Simulation summary

- AlN, nearest-neighbor Sc_Al–V_Al pair, charge 0, spin 3/2, about Cs symmetry, nucleus: Al with 4 N at 1.88 to 1.89 Å, 1.89 Å from the atom with the most spin, mean of 2 alike: PBEsol on HSE06 geometries (remark: the isotropic part lacks core polarization) isotropic hyperfine parameter a for ²⁷Al -6.42 MHz, b(²⁷Al) = (A_∥ − A_iso)/2 0.43 MHz
- hexagonal La2O3 (#164), nearest-neighbor Al_La–Sr_La pair, charge 0, spin 1/2, about C1 symmetry, nucleus: Al with 4 O at 1.79 to 1.81 Å, part of the defect, 3.36 Å from the atom with the most spin: HSE (remark: a lower, rearranged state exists; the isotropic part lacks core polarization) isotropic hyperfine parameter a for ²⁷Al -4.37 MHz, b(²⁷Al) = (A_∥ − A_iso)/2 0.50 MHz
- theta-Al2O3, nearest-neighbor F_O–F_O pair, charge -1, spin 1/2, on the O site with 3 Al at a mean 1.83 Å and the O site with 3 Al at a mean 1.79 Å, about C1 symmetry, nucleus: Al with 2 O at 1.83 to 1.87 Å, 1 F at 1.98 Å and 1 Al at 2.46 Å, with the most spin: PBEsol on HSE06 geometries (remark: the isotropic part lacks core polarization) isotropic hyperfine parameter a for ²⁷Al 43.7 MHz, b(²⁷Al) = (A_∥ − A_iso)/2 30.9 MHz
- cubic Y2O3, nearest-neighbor Al_Y–Si_Y pair, charge 0, spin 1/2, on the Y site with 6 O at a mean 2.28 Å and the Y site with 6 O at a mean 2.28 Å, about C1 symmetry, nucleus: Al with 5 O at 1.84 to 2.08 Å, part of the defect, 5.55 Å from the atom with the most spin: PBEsol on HSE06 geometries (remark: this charge is never the stable one; the isotropic part lacks core polarization) isotropic hyperfine parameter a for ²⁷Al 9.11 MHz, b(²⁷Al) = (A_∥ − A_iso)/2 0.06 MHz
- 3C-SiC, nearest-neighbor Al_Si–C_Si pair, 3C polytype, charge 0, spin 1/2, about Cs symmetry, nucleus: Al with 4 C at 1.95 to 2.19 Å, part of the defect, 2.19 Å from the atom with the most spin: PBEsol on HSE06 geometries (remark: the isotropic part lacks core polarization) isotropic hyperfine parameter a for ²⁷Al -13.6 MHz, b(²⁷Al) = (A_∥ − A_iso)/2 8.39 MHz
- diamond (C), nearest-neighbor Al_C–B_C pair, charge +1, spin 1/2, about Cs symmetry, nucleus: Al with 3 C at 1.80 to 1.84 Å and 1 B at 1.92 Å, part of the defect, 1.84 Å from the atom with the most spin: PBEsol on HSE06 geometries (remark: probably depends on the cell's size; the isotropic part lacks core polarization) isotropic hyperfine parameter a for ²⁷Al -18.7 MHz, b(²⁷Al) = (A_∥ − A_iso)/2 14.0 MHz